| compound | symmetry | method | remark | result | measured |
|---|---|---|---|---|---|
| Ca2HgN | P-3m1 | r2SCAN+rVV10 | - | formation energy per atom -0.83 eV per atom | - |
| V2O5 | Pna21 | r2SCAN meta-GGA | - | shear elastic modulus 31.7 GPa; Young's modulus 71.9 GPa | - |
| mercury palladium chloride HgPdCl₆ | R3̄c, No. 167 | HSE06 hybrid DFT | - | calculated Eg (direct) 1.98 eV | - |
| ThGeO4 | I41/a | r2SCAN+rVV10 | - | maximum phonon frequency ω_max at the Gamma point (no NAC) 779 cm⁻¹; Raman shift of the strongest line from 120 to 400 cm⁻¹ 330 cm⁻¹; Raman efficiency of the most intense line between 120 and 400 cm⁻¹ 96.0 10⁻⁹ per cm and steradian; Raman efficiency summed over all non-longitudinal modes between 120 and 400 cm⁻¹ 190.9 10⁻⁹ per cm and steradian; integrated intensity of the strongest Raman peak between 120 and 400 cm⁻¹ relative to the whole spectrum 21 % | - |
| hafnium indium boride Hf₂InB₂ | P6̄m2, No. 187 | r2SCAN+rVV10, from the optical spectrum | - | plasma frequency ωp of the free electrons 4.12 eV | - |
| potassium tin fluoride KSn₂F₅ | P1̄, No. 2 | the Bethe-Salpeter equation (on r2SCAN's bands) | - | BSE binding energy of the lowest singlet exciton 1.078 eV; energy offset ΔE of the lowest optically bright exciton from the lowest singlet state 165 meV; total oscillator strength of the first bright excitonic transition 3.56 per nm³; oscillator strength f of the lowest-energy bright exciton, maximized over light polarization 10.7 per nm³; singlet–triplet energy gap ΔEST 758.1 meV | - |
| B2 ZnTb | - | r2SCAN meta-GGA | 4f moments left out | largest atomic magnetic moment 0.08 Bohr magnetons; spontaneous magnetization 0.05 T; spin polarization ratio at the Fermi energy (absolute value) 11 % | saturation moment per atom = 4.18 μB (CsCl type) |
| Zr₅Si₃S | P6₃/mcm, No. 193 | DFT (PBEsol) | - | atomic volume 17.7 Å^3/atom | - |
| calcium rhodium hydride Ca₂RhH₆ | I4/mmm, No. 139 | r2SCAN meta-GGA | - | total magnetic moment per atom 0.00 Bohr magnetons per atom | - |
| yttrium magnesium rhodium germanide Y₄MgRh₆Ge₆ | Im3̄m, No. 229 | r2SCAN meta-GGA | - | atomic volume 18.0 Å^3/atom | - |
| RaHfSeS2 | I4/mcm | r2SCAN+rVV10 | - | formation energy per atom -2.05 eV per atom | - |
| yttrium aluminum germanide YAlGe | P6₃/mmc, No. 194 | linear response in r2SCAN | - | electron-phonon mass enhancement parameter λ 0.28 | - |